GGA-PBE gives rhombohedral Mg4Zn3O7 in #160 (remark: doubtful: it includes the strain energy of another functional's geometry) a relative energy vs. the R-3m ordering with 43% heteroatomic pairs of 1.179 meV/atom.